First-principles data

Crystal	System	Method	Remark	P$_z$(mid-film structure) − P$_z$(layered hexagonal) at zero field [μC/cm2]	mid-film electric displacement [μC/cm2]	Through-thickness strain in the middle of the film relative to bulk strained to the same in-plane lattice [%]
wurtzite-phase Al$_{0.67}$Sc$_{0.33}$N (0001) layer between two grounded Ti-terminated TiN (111) contacts	8 cation planes thick, ordered alloy with zigzag chains of the rarer cation, rock-salt TiN strained to fit the film, abrupt single-domain model	r²SCAN+rVV10	not checked against measurements; the electrode is strained by up to 5.6%	112.4	115.4	0.8